Computed values

With r2SCAN+rVV10, we obtain for the etch step *AlCl + Cl2(g) → *AlCl-Cl + Cl (on 1 Al), where Cl is shared with Al (Cl2 splitting its Cl-Cl bond; once the site has reacted with 1 Cl2) on adsorbate-free AlN(10-10) (in-plane cell area of 0.93 nm²) an energy of the highest occupied state of the initial slab, referenced to vacuum of -6.11 eV and an E_LUMO (slab, before reaction, vs. vacuum) of -3.40 eV.
With rev-vdW-DF2//r2SCAN+rVV10, we obtain for the reaction O-SiHMe2* + O3 → O-SiHMe(OOOMe)* (oxidant's insertion; following O-H* + SiH2Me2 → O-SiHMe2* + H2; the grafted Si is bonded to one O of the surface) on α-cristobalite SiO2(101) with single silanols (one OH per surface Si) at 4.9 per nm² (surface supercell of 1.63 nm²) (remark: not checked against measurements; other bonds change too) an energy of the product relative to the separated reactants of -2.80 eV.
With DFT-r2SCAN, we obtain for migration of the Zn interstitial in gallium arsenide (GaAs) (path: the lowest for long-range travel, charge 0) a migration barrier of 1.25 eV.
Calculations on a surface Ni atom (bonded to 4 Si, and to S of the adsorbate; 0.2 Å above the adsorbate-free surface's top heavy atom) beside reacted SF4 (split into F2S (on Ni) and 2 × F (on Si)) on bare (010) surface of NiSi (space group Pnma, b < a and b < c) (adsorbed at an areal density of 0.89/nm²) with r2SCAN ΔSCF on r2SCAN+rVV10 geometries (remark: its lab check passed, but had no case like this; the thin slab distorts; the surface is metastable, as it has a lower form; its calibration, in a metal, may not carry over; other products may be lower) yield a Ni 2p3/2 core-level binding energy relative to EF (calibrated against one experimental peak) of 853.55 eV.